Computed values

Within CCSD(T)//ωB97X-D3(BJ), gaseous S(NEtMe)2 (name: bis(ethylmethylamido)sulfur) (remark: not checked against measurements; the ion is at best metastable) is found to have an adiabatic electron affinity (AEA) with the anion as a loose complex of fragments of -0.39 eV and a vertical photodetachment energy of the anion (loosely associated fragments) of 1.97 eV. gaseous CuCl(NCMe) (name: (acetonitrile)chlorocopper) was studied in r2SCAN-D4//ωB97X-D3(BJ) (remark: not checked against measurements; the ion may have a lower form), where its adiabatic electron affinity (anion optimises to a rearranged structure) equals 0.63 eV. gaseous CuO2 (name: copper dioxide) was studied in CCSD(T)//ωB97X-D3(BJ) (remark: a ground state's spin is unsure), where its adiabatic electron affinity equals 3.54 eV. Within CCSD(T)//ωB97X-D3(BJ), gaseous RhCp(NH3) (name: ammine(cyclopentadienyl)rhodium) (remark: not checked against measurements; spin-contaminated; the ion is at best metastable; a dipole-bound anion wouldn't show in this basis) is found to have an adiabatic electron affinity (anion optimises to a rearranged structure) of -0.03 eV. gaseous MoCp2 (name: bis(cyclopentadienyl)molybdenum) was studied in ωB97M-V//ωB97X-D3(BJ), where its adiabatic electron affinity equals 0.45 eV. gaseous TaCl2(OH) (name: dichloro(hydroxo)tantalum) was studied in PBE0-D3(BJ)//ωB97X-D3(BJ) (remark: not checked against measurements; a ground state's spin is unsure), where its adiabatic electron affinity (anion optimises to a rearranged structure) equals 0.92 eV. gaseous Cu(nacnac)(C2H4) (name: (N,N'-dimethyl-2,4-pentanediiminato)(ethylene)copper) was studied in r2SCAN-D4//ωB97X-D3(BJ) (remark: not checked against measurements; the ion is at best metastable), where its adiabatic electron affinity (anion optimises to a rearranged structure) equals -0.68 eV and its vertical electron detachment energy of the rearranged anion equals 1.52 eV. Within CCSD(T)//ωB97X-D3(BJ), gaseous AgO (name: silver monoxide) is found to have an adiabatic electron affinity of 1.29 eV. Within CCSD(T)//ωB97X-D3(BJ), gaseous AuBr (name: gold monobromide) is found to have an adiabatic electron affinity of 2.15 eV. Within ωB97M-V//ωB97X-D3(BJ), gaseous Zr(OMe)4(PH3) (name: tetramethoxo(phosphine)zirconium) (remark: not checked against measurements; the ion is at best metastable) is found to have an adiabatic electron affinity of -0.45 eV and an E(neutral) − E(anion) at the anion's equilibrium geometry of 0.69 eV.